Relaxed structures from a DFT study of Ir on Al's site in Al7BN8 (Cm)

They can include metastable forms and reference structures, such as a clean host or a free molecule. Learned potentials proposed many of the starting structures, and made any amorphous part.

A periodic cell (Al41B6IrN48, charge -1, atomic moments summing to 0.7 μB), relaxed in r2SCAN with forces of up to 0.18 eV/Å left:
96
Lattice="9.7657 0 0.0055 4.8829 -9.1373 0.0027 -0.0177 0 -10.5579" pbc="T T T"
Al 4.881 -3.056 -10.554
Al 5.037 -6.123 -10.504
N 12.914 -6.096 -10.527
N 8.024 -3.061 -10.536
Al 9.903 -3.054 -10.533
Al 0.007 -0.006 -10.533
N 3.18 -0.028 -10.543
Al 5.041 -0.017 -10.541
N 5.653 -7.68 -9.703
N 10.386 -7.594 -9.655
Al 7.476 -7.67 -9.615
Al 12.271 -7.594 -9.648
Al 2.495 -4.603 -9.631
N 5.489 -4.551 -9.635
N 10.379 -4.598 -9.625
Al 7.37 -4.55 -9.641
N 5.527 -1.563 -9.645
Al 7.4 -1.567 -9.645
Al 2.514 -1.499 -9.641
N 10.4 -1.52 -9.645
Ir 4.519 -7.823 -7.965
Al 4.928 -4.616 -7.856
Al 4.997 -1.527 -7.862
Al 9.834 -1.455 -7.87
N 8.023 -7.754 -7.784
Al 9.952 -7.598 -7.831
N 3.004 -4.639 -7.782
N 7.895 -4.463 -7.8
Al 9.797 -4.504 -7.849
N 7.902 -1.719 -7.79
N 3.108 -1.407 -7.817
N 12.444 -7.277 -7.697
B 7.425 -9.121 -7.022
Al 7.36 -6.151 -6.994
N 5.521 -6.112 -6.998
N 10.499 -5.984 -6.957
N 5.699 -3.074 -7.013
B 7.324 -3.079 -7.015
Al 2.491 -2.997 -6.984
N 10.412 -2.996 -7.001
N 1 -0.046 -7.017
N 5.577 -0.022 -6.981
Al 7.422 -0.034 -6.982
B 12.109 -5.967 -6.944
N 7.916 -9.133 -5.369
N 12.717 -6.046 -5.357
N 7.866 -3.059 -5.388
Al 5.045 -9.104 -5.312
Al 4.859 -6.106 -5.298
Al 5.012 -3.053 -5.259
N 3.133 -3.029 -5.252
Al 9.765 -3.023 -5.282
Al 4.911 -0.001 -5.269
N 7.994 -6.097 -5.247
Al 9.858 -6.064 -5.223
N 8.034 -0.003 -5.242
N 5.501 -7.585 -4.352
Al 7.384 -7.588 -4.358
N 10.39 -7.625 -4.354
Al 12.27 -7.632 -4.367
N 5.487 -4.602 -4.355
Al 7.366 -4.607 -4.367
Al 2.507 -1.536 -4.366
N 5.518 -1.507 -4.354
Al 7.398 -1.502 -4.365
N 10.391 -1.523 -4.365
Al 2.49 -4.509 -4.347
N 10.373 -4.515 -4.338
Al 4.973 -7.635 -2.573
Al 9.858 -7.605 -2.575
Al 4.972 -4.567 -2.572
Al 9.845 -4.575 -2.569
Al 4.971 -1.542 -2.581
Al 9.86 -1.509 -2.585
N 12.822 -7.738 -2.521
N 7.941 -7.493 -2.51
N 7.93 -4.702 -2.519
N 3.054 -4.436 -2.51
N 3.056 -1.651 -2.52
N 7.944 -1.412 -2.523
N 5.724 -6.098 -1.723
B 7.358 -6.101 -1.708
N 10.449 -6.088 -1.714
Al 12.292 -6.093 -1.697
B 2.475 -3.052 -1.715
N 5.56 -3.051 -1.713
Al 7.401 -3.054 -1.702
N 10.605 -3.045 -1.732
N 0.677 -0.009 -1.713
Al 2.518 -0.004 -1.691
N 5.727 -0.006 -1.748
B 7.359 -0.012 -1.725
N 7.878 -0.016 -0.157
N 7.903 -6.091 -0.121
N 3.002 -3.057 -0.121
Al 9.791 -6.089 0.004

A periodic cell (Al41B6IrN48, charge -1, atomic moments summing to 2.3 μB), relaxed in r2SCAN with forces of up to 0.12 eV/Å left:
96
Lattice="9.7657 0 0.0055 4.8829 -9.1373 0.0027 -0.0177 0 -10.5579" pbc="T T T"
Al 5.018 -6.083 -10.543
N 12.903 -6.086 -10.531
N 8.021 -3.049 -10.535
Al 9.9 -3.048 -10.528
Al -0.008 -0.003 -10.549
N 3.155 -0.014 -10.538
Al 5.022 -0.006 -10.54
N 5.592 -7.635 -9.787
N 10.364 -7.587 -9.658
Al 7.428 -7.65 -9.635
Al 12.255 -7.571 -9.636
Al 2.493 -4.598 -9.634
N 10.378 -4.595 -9.629
N 5.491 -4.536 -9.642
Al 7.371 -4.54 -9.641
N 5.515 -1.55 -9.644
Al 7.39 -1.557 -9.641
Al 2.509 -1.491 -9.634
N 10.394 -1.507 -9.636
Ir 4.718 -7.838 -7.88
Al 4.935 -4.601 -7.862
Al 9.811 -4.531 -7.853
Al 4.999 -1.52 -7.856
Al 9.825 -1.498 -7.856
N 7.977 -7.763 -7.786
Al 9.909 -7.619 -7.843
N 12.494 -7.328 -7.763
N 3.017 -4.653 -7.793
N 7.908 -4.455 -7.802
N 7.903 -1.697 -7.791
N 3.103 -1.412 -7.806
Al 12.325 -9.113 -6.996
N 5.55 -6.062 -6.977
Al 7.377 -6.13 -6.987
N 10.52 -6.027 -6.979
B 12.14 -6.03 -6.983
N 5.704 -3.062 -7.015
B 7.327 -3.065 -7.011
Al 2.494 -3.018 -6.984
N 10.416 -3.032 -6.998
B 2.539 -0.019 -6.982
N 5.579 -0.016 -6.982
N 0.993 -0.147 -6.928
N 12.729 -6.068 -5.374
N 7.869 -3.058 -5.391
N 3.048 -0.001 -5.364
Al 5.023 -9.127 -5.266
Al 4.867 -6.111 -5.294
Al 5.014 -3.054 -5.263
N 3.135 -3.035 -5.253
Al 9.768 -3.035 -5.279
Al 4.925 -0.004 -5.268
N 8.011 -6.098 -5.246
Al 9.878 -6.077 -5.233
N 8.022 -0.002 -5.24
Al 7.391 -7.59 -4.359
Al 12.272 -7.636 -4.362
N 5.49 -4.6 -4.359
Al 7.37 -4.608 -4.37
Al 2.496 -4.524 -4.36
Al 2.506 -1.544 -4.363
N 5.517 -1.512 -4.352
Al 7.393 -1.502 -4.366
N 5.509 -7.592 -4.347
N 10.395 -7.629 -4.349
N 10.38 -4.528 -4.344
N 10.387 -1.545 -4.345
Al 4.975 -7.63 -2.57
Al 9.853 -7.601 -2.574
Al 4.968 -4.553 -2.585
Al 9.848 -4.574 -2.574
Al 4.969 -1.536 -2.581
Al 9.851 -1.517 -2.576
N 12.821 -7.735 -2.514
N 7.937 -7.489 -2.509
N 7.933 -4.693 -2.522
N 3.051 -4.435 -2.516
N 3.054 -1.649 -2.518
N 7.936 -1.404 -2.518
N 5.72 -6.078 -1.748
B 7.351 -6.089 -1.717
N 10.444 -6.086 -1.716
Al 12.284 -6.088 -1.699
B 2.471 -3.047 -1.715
N 5.557 -3.044 -1.712
Al 7.397 -3.048 -1.701
N 10.603 -3.048 -1.726
N 0.669 -0.015 -1.723
Al 2.508 -0.002 -1.694
N 5.72 0 -1.744
B 7.351 -0.002 -1.717
N 7.894 -6.079 -0.125
N 2.998 -3.048 -0.12
N 7.869 0 -0.133
Al 9.781 -6.084 0
Al 4.894 -3.042 0.003

A periodic cell (Al41B6IrN48, charge +1, atomic moments summing to 0.8 μB), relaxed in r2SCAN with forces of up to 0.28 eV/Å left:
96
Lattice="9.7657 0 0.0055 4.8829 -9.1373 0.0027 -0.0177 0 -10.5579" pbc="T T T"
N 12.908 -6.099 -10.519
N 8.015 -3.053 -10.531
Al 9.892 -3.065 -10.54
N 3.151 -0.023 -10.545
Al 5.02 -0.018 -10.543
N 5.568 -7.699 -9.755
Al 7.459 -7.662 -9.658
Al 12.219 -7.578 -9.676
N 10.352 -7.594 -9.628
Al 2.481 -4.6 -9.639
N 5.486 -4.555 -9.627
N 10.368 -4.604 -9.626
Al 7.369 -4.539 -9.64
N 5.495 -1.559 -9.633
Al 7.366 -1.568 -9.648
Al 2.502 -1.503 -9.646
N 10.383 -1.519 -9.639
Ir 4.868 -7.677 -7.917
Al 9.818 -4.553 -7.852
Al 4.911 -4.536 -7.862
Al 9.82 -1.575 -7.878
Al 4.971 -1.509 -7.856
N 7.912 -7.744 -7.791
Al 9.836 -7.611 -7.839
N 3.009 -4.665 -7.789
N 7.896 -4.441 -7.789
N 7.917 -1.635 -7.805
N 3.063 -1.396 -7.798
N 12.661 -7.367 -7.74
N 10.424 -9.127 -6.988
Al 7.376 -6.096 -6.972
N 10.557 -6.067 -6.995
B 12.174 -6.016 -6.954
B 7.324 -3.058 -6.981
N 10.418 -3.05 -6.987
Al 2.493 -3.026 -6.973
N 5.706 -3.042 -7.006
N 0.91 -0.093 -7.005
B 2.526 -0.021 -6.998
Al 7.375 -0.006 -6.966
N 5.489 -6.031 -6.942
N 12.719 -6.066 -5.368
N 7.86 -3.041 -5.398
N 2.994 -0.002 -5.399
Al 9.772 -9.134 -5.263
N 12.912 -9.123 -5.254
N 8.003 -6.087 -5.25
N 3.135 -3.043 -5.251
Al 9.757 -3.048 -5.274
Al 4.839 -6.074 -5.219
Al 9.88 -6.083 -5.237
Al 5.01 -3.039 -5.248
Al 0.135 0.001 -5.233
N 5.498 -7.584 -4.36
Al 7.383 -7.58 -4.361
Al 12.248 -7.636 -4.354
Al 7.377 -4.595 -4.358
Al 2.505 -1.556 -4.363
N 10.387 -1.553 -4.362
N 5.503 -1.492 -4.353
Al 7.381 -1.488 -4.365
N 10.373 -7.634 -4.348
N 5.498 -4.582 -4.345
Al 2.481 -4.519 -4.347
N 10.368 -4.537 -4.344
Al 4.96 -7.635 -2.579
Al 9.844 -7.605 -2.569
Al 9.839 -4.584 -2.569
Al 4.96 -4.549 -2.571
Al 4.963 -1.536 -2.576
Al 9.849 -1.527 -2.587
N 12.81 -7.745 -2.514
N 7.926 -7.491 -2.517
N 7.923 -4.701 -2.514
N 3.044 -4.443 -2.511
N 3.047 -1.656 -2.522
N 7.932 -1.397 -2.521
N 5.716 -6.097 -1.747
B 7.35 -6.097 -1.729
N 10.437 -6.094 -1.707
Al 12.277 -6.093 -1.697
B 2.465 -3.054 -1.719
N 10.598 -3.051 -1.735
N 5.552 -3.044 -1.707
Al 7.391 -3.048 -1.7
N 0.674 -0.014 -1.739
Al 2.515 -0.01 -1.708
N 5.721 -0.001 -1.739
B 7.341 -0.003 -1.734
N 7.873 -6.095 -0.117
N 2.99 -3.057 -0.117
N 7.873 -0.004 -0.106
Al 5.032 -6.072 -0.007
Al 9.772 -6.087 0
Al 4.886 -3.05 0.003
Al 9.761 -0.074 -0.043

A periodic cell (Al41B6IrN48, charge +3, atomic moments summing to 0.8 μB), relaxed in r2SCAN with forces of up to 0.37 eV/Å left:
96
Lattice="9.7657 0 0.0055 4.8829 -9.1373 0.0027 -0.0177 0 -10.5579" pbc="T T T"
Al 9.762 -6.078 -10.55
N 12.888 -6.099 -10.511
N 8.007 -3.062 -10.528
Al 9.881 -3.058 -10.532
Al 4.849 -3.042 -10.55
N 3.146 -0.017 -10.538
Al 5.019 -0.017 -10.537
N 5.558 -7.677 -9.76
Al 12.255 -7.643 -9.761
Al 7.481 -7.637 -9.711
Al 7.342 -1.589 -9.657
N 10.381 -7.587 -9.603
Al 2.456 -4.607 -9.633
N 5.461 -4.557 -9.607
N 10.359 -4.595 -9.608
Al 7.358 -4.543 -9.647
N 5.477 -1.557 -9.62
Al 2.486 -1.488 -9.638
N 10.358 -1.494 -9.617
N 13.104 -7.971 -8.069
Ir 5.21 -7.685 -7.883
Al 4.901 -4.507 -7.857
Al 9.798 -4.522 -7.858
Al 9.756 -1.618 -7.885
N 7.826 -7.722 -7.792
Al 9.864 -7.589 -7.831
N 7.892 -4.453 -7.794
N 7.878 -1.743 -7.79
Al 4.969 -1.497 -7.849
N 3.055 -1.371 -7.774
N 2.984 -4.674 -7.721
N 10.442 -9.102 -6.988
N 5.513 -6.047 -6.956
N 10.599 -6.022 -6.958
B 7.314 -3.065 -6.979
N 5.679 -3.047 -6.991
N 10.41 -3.039 -6.969
N 0.904 -0.108 -6.973
Al 7.391 -0.133 -6.961
Al 7.428 -6.044 -6.946
Al 2.477 -2.967 -6.934
B 2.544 -0.071 -6.941
B 12.063 -5.659 -6.74
N 7.877 -9.136 -5.394
N 12.698 -6.021 -5.391
N 7.844 -3.048 -5.393
Al 9.777 -9.128 -5.252
N 12.883 -9.128 -5.249
Al 4.823 -6.063 -5.198
N 7.997 -6.082 -5.234
Al 9.86 -6.074 -5.184
N 3.121 -3.027 -5.228
Al 4.994 -3.03 -5.231
Al 9.738 -3.043 -5.249
Al 0.078 -0.009 -5.169
N 5.476 -7.576 -4.371
Al 12.219 -7.641 -4.351
Al 7.371 -7.578 -4.349
N 10.359 -7.626 -4.341
N 5.48 -4.583 -4.347
Al 7.362 -4.588 -4.339
Al 2.462 -4.465 -4.282
N 10.36 -4.526 -4.321
Al 2.499 -1.542 -4.331
N 5.487 -1.488 -4.346
Al 7.358 -1.501 -4.348
N 10.381 -1.547 -4.348
Al 4.945 -7.625 -2.573
Al 9.83 -7.604 -2.557
Al 4.952 -4.542 -2.561
Al 4.949 -1.534 -2.563
Al 9.835 -1.527 -2.57
N 12.8 -7.732 -2.529
N 7.912 -7.487 -2.513
N 7.907 -4.704 -2.51
Al 9.82 -4.578 -2.544
N 3.04 -4.433 -2.483
N 3.034 -1.655 -2.5
N 7.919 -1.407 -2.528
N 5.707 -6.094 -1.74
B 7.344 -6.089 -1.734
N 10.427 -6.093 -1.699
Al 12.262 -6.089 -1.7
Al 7.38 -3.051 -1.695
B 2.449 -3.042 -1.698
N 5.541 -3.043 -1.696
N 10.589 -3.044 -1.718
N 0.663 -0.002 -1.731
Al 2.506 -0.006 -1.703
N 5.705 -0.001 -1.738
B 7.324 -0.032 -1.748
N 7.846 -0.052 -0.176
N 7.88 -6.081 -0.122
N 2.972 -3.053 -0.081
Al 9.717 -0.082 -0.057
Al 4.995 -6.04 -0.025

A periodic cell (Al41B6IrN48, atomic moments summing to 1.6 μB), relaxed in r2SCAN with forces of up to 0.30 eV/Å left:
96
Lattice="9.7657 0 0.0055 4.8829 -9.1373 0.0027 -0.0177 0 -10.5579" pbc="T T T"
Al 5.008 -6.114 -10.541
N 12.898 -6.092 -10.538
N 8.016 -3.05 -10.541
Al 9.891 -3.027 -10.538
N 3.144 -0.003 -10.514
Al 9.698 -0.002 -10.545
Al 2.475 -4.602 -9.651
N 5.481 -7.661 -9.639
Al 7.384 -7.645 -9.631
Al 12.23 -7.528 -9.599
N 5.484 -4.584 -9.639
N 10.367 -4.557 -9.638
Al 7.358 -4.54 -9.648
Al 7.346 -1.615 -9.6
Al 2.501 -1.498 -9.634
N 10.363 -1.48 -9.635
N 10.373 -7.376 -9.512
N 5.488 -1.764 -9.513
Al 4.952 -7.608 -7.853
Al 4.946 -4.586 -7.863
Al 9.829 -4.555 -7.86
N 7.896 -7.744 -7.778
Al 9.801 -7.609 -7.8
N 12.804 -7.489 -7.78
N 3.026 -4.695 -7.805
N 7.91 -4.451 -7.802
N 7.919 -1.655 -7.781
Al 4.919 -1.531 -7.801
Al 9.834 -1.533 -7.849
N 3.014 -1.399 -7.78
N 5.532 -6.095 -6.993
Al 7.369 -6.09 -6.975
N 10.586 -6.069 -6.991
B 12.211 -6.082 -6.983
Al 2.485 -3.054 -6.978
N 5.702 -3.07 -6.992
B 7.328 -3.061 -6.984
N 10.414 -3.046 -6.99
N 0.812 -0.001 -7.011
B 2.438 -0.005 -6.991
N 5.534 -0.001 -6.992
Al 7.375 -0.002 -6.982
N 12.748 -6.086 -5.393
N 7.864 -3.057 -5.397
N 2.981 -0.004 -5.396
Al 4.879 -6.098 -5.278
N 8.013 -6.089 -5.252
Al 9.886 -6.071 -5.253
N 3.13 -3.053 -5.255
Al 5.004 -3.071 -5.254
Al 9.761 -3.043 -5.274
Al 0.122 -0.002 -5.26
Al 4.881 -0.002 -5.271
N 8.01 -0.003 -5.255
N 5.504 -7.595 -4.364
Al 7.381 -7.588 -4.373
N 10.375 -7.62 -4.381
Al 12.255 -7.64 -4.382
N 5.496 -4.608 -4.35
Al 7.375 -4.605 -4.361
Al 2.493 -4.539 -4.363
Al 2.496 -1.555 -4.374
N 5.492 -1.52 -4.383
Al 7.372 -1.504 -4.384
N 10.385 -1.545 -4.361
N 10.379 -4.534 -4.348
Al 4.982 -7.626 -2.588
Al 9.821 -7.579 -2.604
Al 4.959 -4.567 -2.579
Al 9.84 -4.574 -2.578
Al 4.939 -1.563 -2.606
Al 9.866 -1.516 -2.585
N 12.838 -7.742 -2.545
N 7.915 -7.494 -2.522
N 7.924 -4.694 -2.519
N 3.043 -4.45 -2.521
N 3.033 -1.651 -2.525
N 7.956 -1.403 -2.547
N 5.803 -0.001 -2.014
B 7.363 -0.003 -1.881
N 5.712 -6.096 -1.741
B 7.333 -6.091 -1.713
N 10.432 -6.089 -1.718
Al 12.274 -6.104 -1.703
B 2.451 -3.055 -1.717
N 5.549 -3.052 -1.719
Al 7.391 -3.041 -1.706
N 10.594 -3.046 -1.738
N 0.654 -0.002 -1.696
Al 2.516 -0.004 -1.689
N 7.855 -6.089 -0.129
N 2.973 -3.054 -0.132
N 7.722 -0.004 -0.11
Al 9.741 -6.041 -0.01
Al 4.858 -3.1 -0.011
Ir 5.271 -0.004 -0.029

A periodic cell (Al41B6IrN48, charge +2), relaxed in r2SCAN with forces of up to 0.25 eV/Å left:
96
Lattice="9.7657 0 0.0055 4.8829 -9.1373 0.0027 -0.0177 0 -10.5579" pbc="T T T"
N 8.093 -9.135 -10.517
Al 14.609 -9.133 -10.537
Al 5.02 -6.091 -10.54
N 12.906 -6.079 -10.535
N 8.025 -3.054 -10.536
Al 9.903 -3.042 -10.535
N 5.48 -7.649 -9.633
Al 7.374 -7.63 -9.63
N 10.395 -7.485 -9.585
Al 12.32 -7.516 -9.58
Al 2.479 -4.6 -9.636
N 10.368 -4.594 -9.628
N 5.485 -4.54 -9.632
Al 7.361 -4.533 -9.634
N 5.508 -1.646 -9.589
Al 7.435 -1.617 -9.582
Al 2.49 -1.5 -9.631
N 10.361 -1.482 -9.631
Al 4.941 -4.582 -7.852
N 7.902 -7.73 -7.796
Al 4.969 -7.601 -7.835
Al 9.785 -7.609 -7.782
N 12.814 -7.483 -7.77
N 3.028 -4.699 -7.8
Al 9.826 -4.551 -7.847
N 7.912 -4.433 -7.796
N 7.931 -1.651 -7.774
Al 4.905 -1.523 -7.783
Al 9.85 -1.53 -7.832
N 3.019 -1.4 -7.794
N 5.707 -9.134 -7.005
N 10.419 -9.134 -7.003
N 5.54 -6.083 -6.989
Al 7.373 -6.075 -6.972
N 10.588 -6.088 -7.016
B 12.224 -6.083 -6.979
Al 2.489 -3.059 -6.972
B 7.342 -3.056 -6.984
N 5.704 -3.045 -7.019
N 10.421 -3.049 -6.987
B 2.437 -0.007 -6.984
Al 7.384 0.001 -6.976
N 12.742 -6.084 -5.393
N 7.859 -3.052 -5.396
N 2.98 -0.001 -5.408
Al 5.003 -9.136 -5.255
Al 9.759 -9.135 -5.273
N 12.895 -9.136 -5.253
Al 4.877 -6.089 -5.276
N 8.024 -6.091 -5.253
Al 9.897 -6.075 -5.256
Al 5.014 -3.058 -5.259
N 3.141 -3.042 -5.254
Al 9.759 -3.045 -5.273
N 5.493 -7.59 -4.358
Al 7.365 -7.582 -4.387
N 10.385 -7.636 -4.363
Al 12.269 -7.64 -4.382
N 5.498 -4.595 -4.354
Al 7.378 -4.605 -4.365
Al 2.496 -4.53 -4.367
N 10.382 -4.538 -4.351
Al 2.481 -1.552 -4.385
N 5.502 -1.496 -4.367
Al 7.387 -1.496 -4.384
N 10.375 -1.544 -4.356
Al 4.984 -7.621 -2.581
Al 9.779 -7.532 -2.635
Al 4.957 -4.563 -2.587
Al 9.84 -4.569 -2.583
Al 4.896 -1.6 -2.638
Al 9.869 -1.512 -2.58
N 12.823 -7.758 -2.525
N 7.904 -7.488 -2.526
N 7.921 -4.692 -2.514
N 3.037 -4.442 -2.515
N 3.021 -1.642 -2.527
N 7.943 -1.38 -2.526
N 10.662 -9.135 -1.86
B 7.415 -0.001 -1.87
N 5.545 -9.135 -1.684
Al 7.397 -9.134 -1.703
N 5.707 -6.082 -1.739
B 7.322 -6.074 -1.722
N 10.427 -6.098 -1.711
Al 12.275 -6.095 -1.699
B 2.439 -3.066 -1.719
N 5.542 -3.033 -1.714
Al 7.391 -3.041 -1.7
N 10.591 -3.048 -1.734
N 12.61 -9.136 -0.078
N 7.846 -6.086 -0.121
N 2.963 -3.046 -0.123
Ir 10.211 -9.134 -0.008
Al 9.715 -6.02 -0.027
Al 4.833 -3.113 -0.03

A periodic cell (Al41B6IrN48, charge +4), relaxed in r2SCAN with forces of up to 0.45 eV/Å left:
96
Lattice="9.7657 0 0.0055 4.8829 -9.1373 0.0027 -0.0177 0 -10.5579" pbc="T T T"
Al 4.922 -9.136 -10.515
Al 5.014 -6.079 -10.526
N 12.904 -6.082 -10.53
N 8.023 -3.056 -10.531
Al 9.899 -3.057 -10.524
N 3.171 -0.001 -10.476
N 5.481 -7.636 -9.621
Al 7.351 -7.586 -9.596
N 10.396 -7.57 -9.602
Al 12.36 -7.541 -9.607
Al 2.485 -4.612 -9.619
N 10.374 -4.606 -9.619
N 5.49 -4.531 -9.623
Al 7.368 -4.526 -9.615
Al 2.469 -1.551 -9.596
N 5.514 -1.565 -9.611
Al 7.473 -1.598 -9.61
N 10.363 -1.498 -9.619
N 7.903 -7.735 -7.788
Al 4.963 -7.604 -7.82
Al 9.787 -7.619 -7.756
N 12.803 -7.499 -7.786
N 3.032 -4.711 -7.789
Al 4.944 -4.586 -7.843
Al 9.826 -4.551 -7.84
N 7.916 -4.429 -7.787
N 7.92 -1.645 -7.79
Al 4.903 -1.519 -7.764
Al 9.846 -1.533 -7.818
N 3.021 -1.407 -7.788
N 5.539 -6.088 -6.983
Al 7.373 -6.063 -6.963
N 10.592 -6.094 -7.025
B 12.222 -6.084 -6.984
Al 2.489 -3.075 -6.964
B 7.339 -3.057 -6.988
N 10.421 -3.05 -6.98
N 5.709 -3.042 -7.03
N 0.824 0.001 -7.004
B 2.435 -0.003 -6.985
N 5.535 -0.001 -6.99
Al 7.381 -0.003 -6.97
N 12.737 -6.096 -5.385
N 7.853 -3.045 -5.388
N 2.978 -0.002 -5.405
Al 4.868 -6.085 -5.274
Al 9.909 -6.072 -5.264
Al 5.027 -3.064 -5.268
Al 9.75 -3.054 -5.271
Al 0.117 0 -5.255
Al 4.878 -0.001 -5.262
N 8.033 -6.091 -5.249
N 3.151 -3.047 -5.249
N 8.014 -0.002 -5.249
Al 12.273 -7.655 -4.37
N 5.486 -7.589 -4.355
Al 7.353 -7.581 -4.416
N 10.39 -7.634 -4.357
N 5.5 -4.597 -4.35
Al 7.379 -4.604 -4.363
Al 2.498 -4.536 -4.365
Al 2.468 -1.558 -4.419
N 5.506 -1.503 -4.358
Al 7.39 -1.486 -4.371
N 10.367 -1.549 -4.353
N 10.384 -4.54 -4.346
Al 9.715 -7.448 -2.684
Al 4.828 -1.69 -2.685
Al 5.045 -7.599 -2.578
Al 4.962 -4.573 -2.586
Al 9.844 -4.566 -2.583
Al 9.929 -1.537 -2.575
N 12.852 -7.797 -2.483
N 7.855 -7.468 -2.522
N 7.923 -4.69 -2.504
N 3.043 -4.452 -2.506
N 2.966 -1.675 -2.523
N 7.97 -1.345 -2.484
N 5.231 -0.003 -1.84
B 7.851 -0.001 -1.764
N 5.559 -9.136 -1.677
N 5.717 -6.069 -1.716
N 10.432 -6.105 -1.709
Al 12.281 -6.1 -1.688
B 7.317 -6.042 -1.703
B 2.432 -3.096 -1.707
N 10.597 -3.069 -1.714
N 5.548 -3.033 -1.712
Al 7.397 -3.038 -1.689
Al 2.514 -0.001 -1.733
N 7.814 0.001 -0.163
Ir 10.06 -9.131 -0.066
N 7.861 -6.087 -0.106
N 2.975 -3.051 -0.109
Al 9.729 -6.011 -0.026
Al 4.844 -3.124 -0.028

A periodic cell (Al41B6IrN48, charge -2, atomic moments summing to 1.7 μB), relaxed in r2SCAN with forces of up to 0.15 eV/Å left:
96
Lattice="9.7657 0 0.0055 4.8829 -9.1373 0.0027 -0.0177 0 -10.5579" pbc="T T T"
Al 4.987 -6.086 -10.53
N 12.883 -6.108 -10.528
Al 9.87 -3.056 -10.528
N 8 -3.035 -10.53
N 2.902 -0.002 -10.432
Al 2.467 -4.618 -9.661
Al 7.351 -4.525 -9.658
Al 7.341 -1.528 -9.652
N 5.471 -7.611 -9.61
Al 7.355 -7.62 -9.608
Al 12.224 -7.614 -9.648
N 10.354 -4.603 -9.644
N 5.471 -4.538 -9.647
Al 2.473 -1.522 -9.611
N 10.354 -1.53 -9.607
N 10.382 -7.521 -9.532
N 5.499 -1.621 -9.537
Al 4.93 -7.598 -7.85
Al 4.941 -4.566 -7.873
Al 9.824 -4.576 -7.87
N 7.896 -7.735 -7.756
Al 9.816 -7.641 -7.831
N 12.79 -7.499 -7.773
N 3.02 -4.701 -7.807
N 7.904 -4.442 -7.804
N 7.906 -1.645 -7.778
Al 4.935 -1.501 -7.835
Al 9.812 -1.544 -7.848
N 3.014 -1.407 -7.758
N 5.521 -6.079 -6.993
Al 7.363 -6.08 -6.98
N 10.574 -6.086 -6.985
B 12.196 -6.106 -6.986
Al 2.479 -3.063 -6.982
N 5.69 -3.054 -6.988
N 10.403 -3.062 -6.991
B 7.313 -3.038 -6.989
N 0.798 -0.002 -7.013
B 2.437 -0.005 -6.987
Al 7.358 -0.003 -6.962
N 5.522 -0.002 -6.946
N 12.73 -6.103 -5.384
N 7.847 -3.042 -5.387
N 2.973 -0.004 -5.383
Al 4.861 -6.095 -5.278
N 8.005 -6.07 -5.262
N 3.123 -3.073 -5.265
Al 9.744 -3.047 -5.276
Al 0.107 -0.003 -5.257
Al 9.879 -6.084 -5.241
Al 4.996 -3.058 -5.244
Al 4.873 -0.003 -5.234
N 7.993 -0.003 -5.229
N 5.503 -7.589 -4.391
Al 7.372 -7.57 -4.382
N 5.489 -4.608 -4.352
Al 7.369 -4.595 -4.353
Al 2.486 -4.548 -4.357
Al 2.489 -1.574 -4.384
N 10.386 -1.553 -4.388
Al 12.237 -7.651 -4.323
N 10.345 -7.617 -4.336
N 10.371 -4.533 -4.349
N 5.463 -1.525 -4.338
Al 7.356 -1.494 -4.327
Al 5.053 -7.621 -2.587
N 7.853 -7.418 -2.562
Al 4.956 -4.559 -2.571
Al 9.839 -4.581 -2.568
N 2.97 -1.729 -2.564
Al 9.933 -1.52 -2.584
N 12.931 -7.708 -2.534
Al 9.785 -7.613 -2.513
N 7.928 -4.676 -2.522
N 3.047 -4.47 -2.527
Al 4.904 -1.529 -2.516
N 8.049 -1.441 -2.54
N 6.051 -0.001 -2.097
B 12.402 -9.134 -1.788
N 5.71 -6.073 -1.725
B 7.325 -6.085 -1.729
N 10.448 -6.077 -1.723
Al 12.287 -6.114 -1.702
B 2.443 -3.053 -1.733
N 5.566 -3.064 -1.724
N 10.594 -3.065 -1.722
Al 7.405 -3.029 -1.704
N 0.732 -0.002 -1.737
Al 2.629 -0.003 -1.669
Ir 4.977 0 -0.471
N 7.86 -6.08 -0.118
N 2.978 -3.062 -0.118
N 7.955 -0.002 -0.127
Al 9.762 -6.159 -0.002
Al 4.88 -2.983 -0.004
Al 0.091 -0.003 -0.002
